compound; system; method; remark; result
Ru(dmpd)2 adsorbed on Ru(10-15) precovered with 5.9 CO per nm²; 1.69 nm² cell, dmpd: 2,4-dimethylpentadienyl; rev-vdW-DF2; this method missed its lab check on clean surfaces; adsorbate binding energy (negative = attractive) -3.54 eV
RuCp2 adsorbed on hydroxylated α-Al2O3(0001), with 5.1 terminal OH and 5.1 bridging OH per nm²; coverage 0.73 per nm², intact; ωB97M-V//r2SCAN+rVV10; "not checked against measurements; a bond of the surface opens"; electronic adsorption energy ΔE_ads, exothermic negative -0.99 eV